Computed values

Task: estimate the r²SCAN+rVV10 result for Ag_Au in Ni₂AuIn (space group P4/mmm, tetragonal) (1 out of 8) (remark: doubtful: the average over energy may be far from the value at the Fermi level itself, and can even change the other way).
Answer: density of states within about 0.4 eV of the Fermi level 0.532 states/eV per atom

Task: estimate the r²SCAN+SOC result for the (100) surface of Y2HfP3 (space group I4/mmm) (11.6 Å film).
Answer: work function 3.44 eV